Simulation summary

crystal & symmetry & case & functional & remark & result \\
\hline
monoclinic Zr3Ru2Si4 & C2/m, No. 12 & neutral Si vacancy (9-fold site), 27-atom supercell & DFT-HSE06 & - & density of states within about 0.4 eV of the Fermi level 0.392 states/eV per atom \\
tetragonal URu2Si2 & I4/mmm, No. 139 & (100) facet, 8.2 Å thick layer & DFT-HSE06 & not the ground state & density of states within about 0.2 eV of the Fermi level 0.386 states/eV per atom; spin polarisation near the Fermi level 3.46 %; largest spin moment on one atom 2.396 μB \\
orthorhombic U4B3C5 & Pmm2, No. 25 & - & DFT-r2SCAN & - & volume 11.6 Å³ per atom \\
orthorhombic Mg3Y2LuIr2Au & Amm2, No. 38 & - & PET-MAD-S 1.6 (machine-learned potential) & - & transverse speed of sound in a polycrystal 1.933 km/s; elastic Debye temperature 235.4 K \\
Li4Sr3Ge2N6 & C2/m & neutral N vacancy (4-fold site), 45-atom cell, from the pure elements & DFT (LDA) & doubtful: it includes the strain energy of another functional's geometry & defect formation energy 3.58 eV \\
tetragonal Cs2RuO2Cl4 & I4/mmm, No. 139 & (101) facet, 11.6 Å thick layer & DFT-r2SCAN & - & electron affinity 4.65 eV \\
Sr2GeN2 & Cmce & (110) surface, 9.7 Å film & DFT-HSE06 & - & electron affinity 1.88 eV \\
tetragonal Mg4RhGa & I4/mcm, No. 140 & Pb dopant on a Ga site, 1/4 substitution & DFT-PBEsol & - & density of states within about 0.4 eV of the Fermi level 0.386 states/eV per atom \\
Ba2VO4 & Fmmm & - & v2-sregTM & - & density of states within about 0.4 eV of the Fermi level 0.281 states/eV per atom; spin polarisation near the Fermi level 87.92 % \\
orthorhombic Y2Al & Pnma, No. 62 & (001) facet, 4.7 Å thick layer & DFT-r2SCAN & doubtful: the average over energy may be far from the value at the Fermi level itself, and can even change the other way & density of states within about 0.2 eV of the Fermi level 0.914 states/eV per atom \\
trigonal Ir2Co3Ag & P3m1, No. 156 & (11-20) facet, 4.0 Å thick layer & PBEsol+DMFT & - & largest lasting moment of a d shell in the paramagnet 1.479 μB; largest instantaneous moment of a d shell 1.843 μB; mass enhancement of the quasiparticles 3.571 \\
zinc blende gallium phosphide & - & Cu dopant on a Ga site, 1/27 substitution & DFT-r2SCAN & doubtful & substitution energy 2.07 eV \\
triclinic Pb4AsI5 & P-1, No. 2 & neutral Pb vacancy (next to 1 As and 5 I), pure-element reservoirs, 30-atom supercell & DFT-HSE06 & doubtful: it includes the strain energy of another functional's geometry & defect formation energy 2.48 eV \\
monoclinic In2Ga6As2Bi3Sb3 & C2, No. 5 & - & DFT-r2SCAN & - & volume 29.9 Å³ per atom \\
tetragonal ordered ZrIn0.5Al0.5 & I-4m2, No. 119 & - & TM & - & density of states within about 0.2 eV of the Fermi level 0.551 states/eV per atom; mean Fermi velocity 3.086 10⁵ m/s \\
tetragonal TiTa2NbC4 & I-4m2, No. 119 & (100) facet, 8.8 Å thick layer & DFT-PBEsol & - & surface energy 1.77 J/m² \\
akimotoite (magnesium metasilicate) & - & Pt dopant on a Si site, 1/8 substitution & r²SCAN+D3(BJ)-ATM & doubtful: it includes the strain energy of another functional's geometry & substitution energy 7.58 eV \\
hexagonal ScRhGe & P-62m, No. 189 & - & DFT-r2SCAN & - & energy of formation -1.07 eV per atom \\
orthorhombic CaMnOS & Cmc2_1, No. 36 & - & DFT-HSE06 & not the ground state & volume 18.6 Å³ per atom \\
tetragonal CaTi2Ga4 & I4/mmm, No. 139 & - & r²SCAN+SOC & - & energy of formation -0.49 eV per atom \\
monoclinic In6PSb5 & C2, No. 5 & (100) facet, 20.4 Å thick layer & DFT-r2SCAN & - & surface energy 0.44 J/m² \\
BaCoTaO5 & C2/c & - & PBE0 & - & theoretical widest gap near the Fermi level 3.164 eV; theoretical gap between filled and empty levels 3.164 eV; largest spin moment on one atom 3.040 μB \\
matlockite-type gadolinium oxychloride & - & Br dopant on a Cl site, 1/8 substitution & DFT-r2SCAN & - & net spin moment of the cell 56 μB; largest spin moment on one atom 6.923 μB \\
monoclinic LaPt2PdSi2 & C2/m, No. 12 & Ir dopant on a Pt site, 1/8 substitution & optB88-vdW & doubtful: it includes the strain energy of another functional's geometry & substitution energy 0.06 eV \\